When Mo1 S2 Se2 W1 (Pm) is calculated with optB86b-vdW (remark: doubtful: it includes the strain energy of another functional's geometry), the E_form is -0.81 eV atom⁻¹.

When Pt1 Rh1 Ru2 (P3m1) (-1.2% uniaxial strain along [1-100]) is calculated with DFT (PBEsol), the mean transverse strain ε_trans is 0.341 %.

We ran DFT (PBEsol) on ferroelectric LiTaO3 (R3c) and found that its softest optical mode frequency at q = 0 (negative if unstable) is 140.6 cm^-1 and its orientationally averaged electronic relative permittivity ε_r,∞ is 5.189. In experiments on it, the electronic permittivity is 4.527 (single crystal, along c, 300 K, polarized infrared reflectivity).

We ran DFT (PBEsol) on CoRu2 (P-3m1) (on the lattice of CoAl2) and found that its magnetic moment per atom is 0.51 Bohr magnetons per atom.

We ran DFT (PBEsol) on Ag5BiS4 (Cmc21) and found that its calculated E_g is 0.47 eV.

We ran hybrid DFT (HSE06) on ScGaO3 (R3c) (on the lattice of ScAlO3) and found that its calculated E_g is 6.65 eV.

When Co1 Mo1 Si1 (F4̄3m) is calculated with DFT (PBEsol), the magnetic moment per atom is 0.19 Bohr magnetons per atom.

When As3 Ga1 In3 Sb1 (R3m) is calculated with revPBE, the calculated E_g is 0.00 eV.